Simulation summary

When NiGa (space group C2/m, monoclinic) is calculated with r2SCAN, the formation energy is -0.4 eV/atom. When NiGa (B2, Pm-3m) is measured, the formation enthalpy is -91 kJ/mol, or -0.47 eV/atom.

We ran r2SCAN+U on MnVO<sub>4</sub> (space group Cm, monoclinic) and found that its formation energy is -2.2 eV/atom.

When Zn<sub>2</sub>InSbN<sub>4</sub> (space group I-4, tetragonal) is calculated with r2SCAN, the formation energy is 0.0 eV/atom.

We ran r2SCAN on TiIn<sub>2</sub>Sn (space group P2/m, monoclinic) and found that its formation energy is -0.2 eV/atom.

When Sr<sub>2</sub>SnWO<sub>6</sub> (space group Cmc2<sub>1</sub>, orthorhombic) is calculated with r2SCAN, the formation energy is -2.5 eV/atom.

We ran r2SCAN+rVV10 on Pt<sub>3</sub>InAs<sub>5</sub> (space group P2<sub>1</sub>/c, monoclinic) and found that its formation energy is -0.5 eV/atom.

When Ga<sub>2</sub>O<sub>3</sub> (space group Cmc2<sub>1</sub>, orthorhombic) is calculated with r2SCAN+rVV10, the formation energy is -2.0 eV/atom. Experimentally, Ga2O3 (C2/m) has a formation enthalpy of -259.9 kcal/mol (298 K).

We ran r2SCAN+U on SrMnO<sub>2</sub>(SO<sub>4</sub>) (space group P-1, triclinic) and found that its formation energy is -2.1 eV/atom.